DFT results

promethium bismuth oxide (Pm6BiO12) (#148); HSE06 (remark: 4f moments left out); sizes of the largest moments within atomic spheres (O) 0.18 μB